Computed values

Task: estimate the PET-OMat-S (machine-learned potential) result for IrTi4Zr (100) (C2/m, No. 12) (12.1-Å-thick slab).
Answer: surface energy γ 2.07 J/m2

Task: estimate the PBEsol result for AgBaCaPd (C2, No. 5).
Answer: elastic Debye temperature θ_D 182.8 K

Q: What does optB86b-vdW give for Al3Ru2Zn (101) (P4/mmm, No. 123) (11.7-Å-thick slab)?
A: The E_vac − E_F is 4.11 eV.

Q: What does SOGGA give for YRhBi2 (C2/m) (remark: doubtful: it includes the strain energy of another functional's geometry)?
A: The formation energy from the elements is -0.59 eV per atom.

Task: estimate the HSE06 result for Al3Au2CuHf3 (10-10) (P-62m, No. 189) (17.5-Å-thick slab).
Answer: E_vac − E_F 4.10 eV

Task: estimate the r²SCAN result for silver at the cadmium position (AgCd) (site 2 of 2) in ordered Cd0.6Hg0.4Se (Cm, No. 8) (sublattice concentration 1/9).
Answer: substitutional energy 1.82 eV

Q: What does PBEsol+DMFT give for Co3FeNi6Pt2 (Immm, No. 71)?
A: The maximum PM-phase persistent d-shell moment is 2.553 Bohr magnetons and the maximum equal-time d-shell moment is 2.780 Bohr magnetons.

Task: estimate the LDA result for a neutral vacant bromine site (VBr) (5-fold site) in Br4Na2Sn (Cmmm, No. 65) (28-atom cell, μ_i = μ_i(pure element)) (remark: doubtful: it includes the strain energy of another functional's geometry).
Answer: energy of formation 3.98 eV

Q: What does r2SCAN+SOC give for ordered Ba0.5Sr0.5F (11-20) (R-3m, No. 166) (4.4-Å-thick slab) (remark: doubtful: the average over energy may be far from the value at the Fermi level itself, and can even change the other way)?
A: The electronic DOS in a window of about ±0.2 eV centered on the Fermi energy is 0.420 states/eV per atom.

Task: estimate the PET-OMat-S (machine-learned potential) result for La2Pt2Y3 (P-1, No. 2).
Answer: atomic volume 28.5 Å3/atom

Task: estimate the r²SCAN result for CoLaNiP2 (I-4m2, No. 119).
Answer: a 3.808 Å, lattice parameter c 11.12 Å, ρ 6.557 g cm⁻³, mean nearest-neighbour distance 2.416 Å and minimum atomic pair distance r_min 2.235 Å

Q: What does WC give for AlHf2Ni2Sb (I-42d, No. 122) (remark: doubtful: it includes the strain energy of another functional's geometry)?
A: The formation energy from the elements is -0.67 eV per atom.

Q: What does optB86b-vdW give for ordered Sn0.4Ge0.6S0.2Te0.7Se0.1 (Pm, No. 6)?
A: The formation energy from the elements is -0.26 eV per atom.

Q: What does PBEsol give for Pd substituting for Cu in Sc4Rh2AuCu (R-3m) (1 in 4)?
A: The substitutional energy is -1.20 eV.

Q: What does r²SCAN give for sulfur at the chlorine position (SCl) in BrCClN2Sr2 (Cm, No. 8) (sublattice concentration 1/6)?
A: The cell spin magnetic moment is 1 Bohr magnetons.

Task: estimate the WC result for RbSb (010) (P21/c, No. 14) (14.3-Å-thick slab) (remark: doubtful: it includes the strain energy of another functional's geometry).
Answer: surface energy γ 0.37 J/m2

Q: What does HSEsol give for zirconium at the scandium position (ZrSc) in a sheet of BrOSc (sublattice concentration 1/8) (remark: doubtful)?
A: The ionization energy is 4.46 eV.

Task: estimate the r2SCAN+D3(BJ) result for HfSe5TeTiZr (Cm, No. 8).
Answer: electronic DOS in a window of about ±0.4 eV centered on the Fermi energy 0.238 states/eV per atom and E_mix (ref. HfZrTiTe6 and HfZrTiSe6, both Cm) 10.32 meV per atom

Q: What does PBEsol give for Ta4V2MnCo5 (Amm2)?
A: The net magnetic moment μ is 0.11 μB per atom.

Task: estimate the HSE06 result for BeSb2Si (110) (I-42d, No. 122) (8.2-Å-thick slab).
Answer: computed minimum direct energy gap 1.185 eV

Task: estimate the LDA result for ordered In0.5Al0.5Se (C2/c, No. 15) (remark: doubtful: it includes the strain energy of another functional's geometry).
Answer: formation energy from the elements -0.62 eV per atom

Q: What does PBEsol give for BaNOY (Pca21, No. 29)?
A: The atomic volume is 20.4 Å3/atom.

Task: estimate the OFR2 result for AuKS3 (C2/c, No. 15).
Answer: CBM effective mass 0.80 m_e

Q: What does r²SCAN give for a neutral vacant tellurium site (VTe) (site 7 of 7) in Cd2Pb4SnTe7 (Cm, No. 8) (42 atoms per supercell)?
A: The average nearest-neighbor outward relaxation at the defect site is -0.144 Å and the displacement d_max of the most displaced host atom is 0.413 Å.